DFT results

When SnTc2F8 (C2/m) is calculated with r2SCAN+rVV10, the formation energy is -2.31 eV per atom.
We ran r²SCAN on TiPtGa (Cm) and found that its formation energy is -0.89 eV per atom.
We ran r2SCAN+rVV10 on Fr2PtH2 (I4/mmm) and found that its formation energy is -0.34 eV per atom.
We ran r²SCAN on W2Rh3B5 (Imm2) and found that its formation energy is -0.35 eV per atom.
When CaCoPdSi2 (I-4m2) is calculated with r²SCAN, the formation energy is -0.65 eV per atom.
We ran r²SCAN on Y2AgAu (P4/mmm) and found that its formation energy is -0.63 eV per atom.
We ran r2SCAN+rVV10 on C11H12N2O3S (P-1) and found that its formation energy is -0.23 eV per atom.
We ran r²SCAN on La3Sc2S7 (Cm) and found that its formation energy is -2.39 eV per atom.